## UO3 (P212121), (100) surface, 5.2 Å film
HLE16 results
ionization energy: 9.7 eV

## CdO (Pm-3n), (110) surface, 8.8 Å film
DFT (LDA) results
ionization energy: 5.9 eV

## Eu2PI (R-3m), (11-20) surface, 8.5 Å film
DFT-HSE06 results
ionization energy: 3.4 eV

## orthorhombic HgCd4S4Se (Imm2), (100) slab, t_film = 8.3 Å
TM results
ionization energy: 5.7 eV

## hexagonal PtS2 (platinum sulfide) (P6_3mc), two-dimensional crystal, 4 monolayers
sX-LDA results
remark: doubtful
ionization energy: 6.5 eV

## HfTi2GeO8 (Immm), (001) surface, 9.8 Å film
DFT-PBEsol results
ionization energy: 7.1 eV

## rhombohedral Cd2Mg2Se3Te (R3m), (11-20) slab, t_film = 6.5 Å
DFT-PBEsol results
ionization energy: 5.6 eV

## trigonal InMnGaF6 (indium manganese gallium fluoride) (P312), (11-20) slab, t_film = 8.1 Å
r2SCAN+rVV10 results
ionization energy: 5.9 eV

## monoclinic NbAlO4, (110) slab, t_film = 3.6 Å
mTASK results
ionization energy: 7.4 eV

## monoclinic BiAlTe3 (bismuth aluminum telluride) (P2_1/m), (010) slab, t_film = 12.4 Å
DFT-HSE06 results
ionization energy: 5.6 eV

## orthorhombic NbO2I (Pnma), two-dimensional crystal, 2 monolayers
HSE06+D3(BJ) results
ionization energy: 6.3 eV

## cubic HfNH (F-43m), (110) slab, t_film = 5.2 Å
DFT-HSE06 results
ionization energy: 5.2 eV